| Crystal | Space group | System | Functional | Result |
|---|---|---|---|---|
| WVS4 | No. 187 | arsenic dopant on a sulfur site (next to 3 V), 1 in 16 | PBE+D3(BJ) | density of states within about 0.4 eV of the Fermi level 0.370 states/eV per atom; spin polarisation near the Fermi level -6.38 %; net spin moment of the cell 2.996 μB; largest spin moment on one atom 0.653 μB |
| SnSb | Immm | - | PBE | density of states within about 0.4 eV of the Fermi level 0.516 states/eV per atom; Drude plasma energy (mean over directions) 8.625 eV; resistivity times mean free path, ρλ (mean over directions) 9.257 10⁻¹⁶ Ω m² |
| anti-Th3P4-type La$_4$Sb$_3$ | - | - | LDA | density of states within about 0.4 eV of the Fermi level 0.852 states/eV per atom |
| Ti$_4$ZnSnN$_2$ | P$\bar{6}$m2, No. 187 | neutral vacant nitrogen site, 32-atom cell | rev-vdW-DF2 | density of states within about 0.4 eV of the Fermi level 0.609 states/eV per atom |